Calculations on CsAsF$_4$ [C2, #5] with r²SCAN+SOC (remark: doubtful) yield a hole effective mass (harmonic mean over directions) of 5.984 m₀.
With vdW-DF-cx, we obtain for Mg$_4$ZnCdO$_6$ [C2, #5] a hole effective mass (harmonic mean over directions) of 0.929 m₀.